Computed values

## bare, unpassivated (10-10) AlN, surface Al atom (bonded to 3 N, and to O of the adsorbate; level with the adsorbate-free surface's top heavy atom; Al-N 1.87 to 1.90 Å, Al-adsorbate O 1.88 Å; one of 3 alike) beside intact adsorbed Mo(CO)6, 1.08 nm⁻² coverage
PBEsol ΔSCF on r²SCAN+rVV10 geometries results
remark: its lab check passed, but had no case like this; a bond of the surface opens
Al 2p3/2 BE shift from the substrate signal: 1.26 eV

## clean α-Al2O3(0001) slab, surface Al atom (bonded to 3 O, and to Cl of the adsorbate; 0.4 Å above the adsorbate-free surface's top heavy atom; Al-O 1.72 to 1.76 Å, Al-adsorbate Cl 2.20 Å) beside intact adsorbed SnCl4, 0.73 nm⁻² coverage
HSE06 ΔSCF on r²SCAN+rVV10 geometries results
remark: its lab check passed, but had no case like this; partly dissociated, with a bond stretched by over 18%; at best metastable, as a reacted form is lower
Al 2p3/2 BE shift from the substrate signal: -0.25 eV